Computed values

Calculations on an O vacancy with added 2 H near the interface of amorphous Al2O3 on β-Ga2O3(-201) (depth in a-Al2O3 = 1.1 Å, relative to interface 1) with r2SCAN (remark: one site in one model; a lower structure may be missing; includes a wider rearrangement of the stack; not checked against measurements) yield a binding energy (positive if bound) relative to 2 separate atoms of interstitial H 5.3 Å into the amorphous Al2O3 (Fermi level at mid-gap of β-Ga2O3) of -2.53 eV.